## natrochalcite-type NaCo₂Mo₂O₁₀H₃, (110) surface plane, Na (out of NaCoH) termination above O and, on the other side, H termination above O, CoH (out of NaCoH) and O
r2SCAN+U results
mean surface energy: 0.55 J/m²
filled surface states above valence top: 0.14 eV
empty surface states below conduction bottom: 0.34 eV
mean tensile surface stress averaged over directions: -0.4 N/m

## V₃Fe [Pm3̄n, #223], (100) surface plane, V termination above V₂Fe and, on the other side, V₂Fe termination above V
r2SCAN results
mean surface energy: 2.97 J/m²
mean tensile surface stress averaged over directions: 1.4 N/m

## CaRh₃B₂ [P6/mmm, #191], (101̄0) surface plane, B termination above 2 Rh and, on the other side, CaRh termination above B
r2SCAN results
mean surface energy: 2.09 J/m²
mean tensile surface stress averaged over directions: 0.3 N/m

## K2NiF4-type Ba₂RuO₄, (101) surface plane, O termination above Ba and, on the other side, Ba termination above O
r2SCAN results
mean surface energy: 1.12 J/m²
mean tensile surface stress averaged over directions: 1.8 N/m

## Cs₂NaCrF₆ [R3̄m, #166], (0001) surface plane, a half layer of Na termination above Cs and, on the other side, a half layer of Na termination above CsF₃
r2SCAN+U results
mean surface energy: 0.47 J/m²
filled surface states above valence top: 0.48 eV
mean tensile surface stress averaged over directions: 0.0 N/m

## CaCu4In [F-43m], (110) surface, ending in 2 Cu over CaCu2In and, on the other side, ending in CaCu2In over 2 Cu
r2SCAN results
mean surface energy: 1.27 J/m²
mean tensile surface stress averaged over directions: 0.7 N/m

## LiNbO₂ [P6₃/mmc, #194], (101̄1) surface plane, Li termination above Nb and, on the other side, Nb termination above O
r2SCAN results
mean surface energy: 2.02 J/m²
mean tensile surface stress averaged over directions: 1.8 N/m

## Sr₆NbO₈ [Fm3̄m, #225], (100) surface plane, O termination above Sr₄O₂ and, on the other side, Sr₂NbO₄ termination above O
r2SCAN results
mean surface energy: 0.53 J/m²
mean tensile surface stress averaged over directions: 1.1 N/m

## BaAl(BO₃)F₂ [P6̄2c, #190], (0001) surface plane, AlBO₃ termination above F and, on the other side, F termination above Ba
r2SCAN results
mean surface energy: 0.66 J/m²
filled surface states above valence top: 0.45 eV
mean tensile surface stress averaged over directions: 0.9 N/m

## Cu₅Sn₂Te₇ [C2, #5], (001) surface plane, Cu termination above Te and, on the other side, Te termination above Cu
r2SCAN+rVV10 results
mean surface energy: 0.57 J/m²
mean tensile surface stress averaged over directions: 0.2 N/m

## Hg2Ge2As3P [C2], (110) surface, ending in As over Ge and, on the other side, ending in Hg over As
r2SCAN+rVV10 results
mean surface energy: 0.70 J/m²
mean tensile surface stress averaged over directions: 0.1 N/m

## MnCu₄In [P6₃mc, #186], (0001) surface plane, Mn termination above Cu and, on the other side, 3 Cu termination above In
r2SCAN results
mean surface energy: 1.51 J/m²
mean tensile surface stress averaged over directions: 0.6 N/m

## HfRh₄Zn₂Si [P4/mmm, #123], (100) surface plane, Rh₂ZnSi termination above HfRh₂Zn and, on the other side, HfRh₂Zn termination above Rh₂ZnSi
r2SCAN results
mean surface energy: 1.96 J/m²
mean tensile surface stress averaged over directions: 4.2 N/m

## C15 ScCo₂, (100) surface plane, Sc termination above 2 Co and, on the other side, 2 Co termination above Sc
r2SCAN results
mean surface energy: 2.19 J/m²
mean tensile surface stress averaged over directions: 2.2 N/m

## B1 YS, (111) surface plane, S termination above Y and, on the other side, Y termination above S
r2SCAN results
mean surface energy: 1.24 J/m²
mean tensile surface stress averaged over directions: 0.2 N/m

## PrRu₂P₂ [I4/mmm, #139], (001) surface plane, P termination above 2 Ru and, on the other side, Pr termination above P
r2SCAN results
mean surface energy: 1.10 J/m²
mean tensile surface stress averaged over directions: 0.1 N/m